Calculated properties

1. isolated Cu adatom on W(110) whose top layer contains Co at a fraction of 1/4: DFT (PBEsol) (remark: the added element's arrangement is assumed) nearest W neighbor distance in the transition-state geometry of the most favorable hop 2.46 Å, h$_{TS}$ of the easiest hop (zero at the clean surface's outermost atom) 2.05 Å, Bader charge at the saddle point of the lowest-barrier hop -0.19 e, Hirshfeld spin moment (absolute value) of the diffusing adatom at the top of the lowest hopping barrier 0.00 μ_B